Within r2SCAN+rVV10, a free-standing (011) film of 8 cation layers cut from polar orthorhombic (Pca21) ZrO2 (polar axis c, bare) (remark: this method missed its lab check; it may have no barrier to the lower form; only metastable) is found to have a cation interlayer relaxation Δd_7,8 vs. bulk (counted from the P+ surface) of -18.2 %.